At the MACE-MPA-0 (machine-learned potential) level, ordered Mg0.125Zn0.875S (P3m1) shows a volume of 20.6 Å³/atom.
According to DFT (r2SCAN), MgCuSSe (P3m1) has a lowest optical phonon at the zone centre (negative if imaginary) of 65.12 cm⁻¹.